{"formula": "bare Cu(111)", "case": "bis(ethylcyclopentadienyl)ruthenium adsorbed on a full inhibitor layer of pyrrole (bound by pyrrole → C4H4N* + ½ H2; 4.0 per nm²), 1.48 nm² cell", "xc": "r2SCAN+rVV10", "shortest distance from the molecule's H to an inhibitor's N [Å]": 2.52, "height of the precursor's Ru above the undisturbed layer's top heavy atom [Å]": 2.0, "net Bader charge of the adsorbed molecule [e]": 0.04}
{"formula": "amorphous TiO2 with 4.1×10¹⁴ OH/cm²", "case": "bis(ethylcyclopentadienyl)ruthenium adsorbed on a full inhibitor layer of bis(dimethylamino)dimethylsilane (bound by SiMe2(NMe2)2 + H* → SiC4H12N* + C2H7N; 2.0 per nm²), 1.46 nm² cell", "xc": "r2SCAN+rVV10", "remark": "one patch of a glass that a learned potential made", "shortest distance from the molecule's H to an inhibitor's N [Å]": 2.47, "height of the precursor's Ru above the undisturbed layer's top heavy atom [Å]": 0.9, "net Bader charge of the adsorbed molecule [e]": 0.00}